First-principles data

Q: What does PBEsol give for RuSn₂Y (Cmcm)?
A: The volume is 21.1 Å³/atom.

Task: estimate the WC result for a (0001)-oriented surface of NOZr₃ (R3̄) (film 20.8 angstroms in thickness) (remark: doubtful: it includes the strain energy of another functional's geometry).
Answer: surface energy 1.78 J/m2

Q: What does r2SCAN+D3(BJ)-ATM give for a Ge-on-As substitution (site 1 of 2) in As₃NSn₂Zn₂ (C2) (1 out of 12)?
A: The net spin moment of the cell is 0.968 μB and the largest spin moment on one atom is 0.234 μB.

Q: What does PBEsol give for a (112̄0)-oriented surface of Al₃Cu₃Ir₂ (P3m1) (film 8.3 angstroms in thickness)?
A: The work function is 4.77 eV.

Task: estimate the HSE06 result for C₅HfNb₂Ta₂ (C2/m).
Answer: density of states within about 0.2 eV of the Fermi level 0.257 states/eV per atom

Q: What does optPBE-vdW give for Fe5Ir4 (I4/mmm)?
A: The magnetic moment is 1.31 μB/atom.

Q: What does HSE06 give for Mo₂Nb₃W₃ (Immm)?
A: The calculated band gap is 0.00 eV.

Q: What does evGW0@PBEsol give for an Al-on-In substitution (site 4 of 4) in CdIn₄P₄S (R3m) (1 out of 16)?
A: The calculated widest gap near the Fermi level is 1.246 eV and the calculated gap between filled and empty levels is 1.246 eV.